Simulation summary

crystal  symmetry  system  method  remark  result
AlSbNP  P3m1  -  PBE+D3(BJ)  -  V/N 18.6 Å3/atom
InAlO3  P63/mmc  -1% uniaxial strain along [0001]  PBEsol0  -  computed bandgap energy 4.66 eV
MgCd2Zn2Te5  Imm2  -  DFT-LDA  -  effective mass of electrons 0.09 mₑ
TiMoN2  P-6  -  DFT (PBEsol)  -  density of electronic states g(E) within roughly 0.4 eV on either side of the Fermi level 0.183 states/eV per atom
ordered Sn0.25Ge1.75Pb  Cm  -  DFT (PBE)  -  V/N 30.8 Å3/atom
zirconium tetrachloride  P2/c  (010) biaxial strain, ε∥ = +1.5%, ε⊥ = 0  DFT-LDA  -  strain-induced change in total energy 1.499 meV/atom; average in-plane stress (tensile positive) 0.602 GPa
BAlSb2  P-4m2  -  PET-OMat-S (machine-learned potential)  -  elastic modulus C44 48.40 GPa; Voigt-Reuss-Hill Poisson ratio ν_VRH 0.266; Vickers hardness (empirical model) 5.660 GPa; vL (polycrystal) 4.925 km s⁻¹; vt (polycrystal) 2.783 km s⁻¹; elastic Debye temperature θD 318.9 K
LaRe3Si2  P6/mmm  under biaxial strain of +2% in the (0001) plane  DFT (PBEsol)  -  strain perpendicular to the (0001) plane -1.639 %
Mg3PSb  Pmm2  -  PET-OMAD-S (machine-learned potential)  -  G_VRH 21.93 GPa; Young's modulus (Voigt–Reuss–Hill average) 56.32 GPa
Mn2AuAl  P4/mmm  on the lattice of Mn2AuZn  DFT (PBE)  -  density of electronic states g(E) within roughly 0.4 eV on either side of the Fermi level 0.561 states/eV per atom; highest spin magnetic moment among all atomic sites 3.388 Bohr magnetons
Cd5Zn3S7Se  R3m  -  Stillinger-Weber (force field)  -  G_VRH 39.04 GPa; Young's modulus (Voigt–Reuss–Hill average) 99.20 GPa; elastic modulus C11 129.3 GPa; elastic modulus C12 44.13 GPa; elastic modulus C13 42.35 GPa; elastic modulus C33 131.9 GPa
CaZrSi2  Amm2  (001) biaxial strain, ε∥ = +2%, ε⊥ = 0  DFT (PBEsol)  -  computed bandgap energy 0.00 eV
TaOTe  Pmn21  -  WC  -  computed bandgap energy 0.00 eV
In2Au3Sb5  R3m  -  DFT (PBEsol)  -  E_form 0.11 eV per atom
ordered Si0.125Ge0.875  P3m1  -3% [0001] uniaxial strain  PET-OMAD-S (machine-learned potential)  -  V/N 22.0 Å3/atom
cesium lead chloride  Amm2  -  DFT (r2SCAN)  doubtful: it includes the strain energy of another functional's geometry  E − E(Pm-3m) -9.79 meV/atom